Formula; Symmetry; Case; Functional; Remark; Result
Mg2Cd3Zn3O8; No. 156; -; PBEsol; doubtful: the gap is so narrow that the bands may be inverted; hole conductivity effective mass (directional harmonic mean) 0.561 m_e
Pb4GeSn3; No. 3; +1% uniaxial strain along [001]; PET-OMat-S (machine-learned potential); -; "E(ε) − E(0) 0.226 meV atom⁻¹; applied uniaxial stress (σ > 0 for tension) 0.197 GPa"